| compound | symmetry | system | method | electron affinity [eV] |
|---|---|---|---|---|
| Ba3CaRu2O9 | P-3m1, no. 164 | (01-11) slab, O termination above Ba3O, from the bulk band edges | DFT-r2SCAN | 2.29 |
| CuGaTeSe | Cc, no. 9 | (010) slab, Cu termination above GaTeSe, from the bulk band edges | DFT-HSE06 | 4.01 |
| SrGa2As2 | P2/m | (001) surface, ending in SrGa over As, from the bulk band edges | DFT-r2SCAN | 2.72 |
| LaY7O12 | I2_12_12_1, no. 24 | (111) slab, 2 O termination above 4 O, 2 O and 4 O, from the bulk band edges | DFT-HSE06 | 1.27 |